Simulation summary

Q: What does optB88-vdW//r2SCAN+rVV10 give for the reaction O-H* + Si(NCO)4 → O-Si(NCO)3* + HNCO on amorphous SiO2 film surface with an areal OH density of 4.1/nm² (1.45 nm² cell) (remark: r2SCAN+rVV10 missed its lab check on barriers; one patch of a glass that a learned potential made; the adsorbed and transition states count from slightly different forms of the surface; the slab has a lower form)?
A: The activation barrier from the adsorbed state is 1.50 eV.